## TiNbMoAl5 (#123)
DFT-PBEsol results
density of states N(E) averaged over approximately EF ± 0.2 eV: 0.641 states/eV per atom
Hill-averaged shear modulus GH: 64.56 GPa
VRH Young's modulus: 167.1 GPa
C11: 184.3 GPa
C12: 146.9 GPa
C13: 87.68 GPa